First-principles data

We ran r2SCAN meta-GGA on the Rh2Y7Te2 (010) surface (Imm2, #44) and found that its specific surface energy is 0.86 J/m^2.
When the Pt7MgLu6 (01-12) surface (R-3, #148) is calculated with r2SCAN meta-GGA, the specific surface energy is 1.38 J/m^2.